Calculated properties

isolated Ta adatom at the A step of stepped Al(111) (square microfacet) / r²SCAN+rVV10 (remark: this method missed its lab check on barriers; the adatom is metastable, as it's lower once it enters or rearranges the surface; it may sink or react before it hops) / hopping barrier on the upper terrace: 0.110 eV / hopping barrier along the step's foot: 0.522 eV / barrier for descending the step by a hop, from its upper edge: 1.453 eV / Ehrlich-Schwoebel barrier by a hop (descent saddle less terrace saddle): 1.186 eV / barrier for descending the step by exchange, from its upper edge: 0.022 eV / Ehrlich-Schwoebel barrier by exchange (descent saddle less terrace saddle): -0.246 eV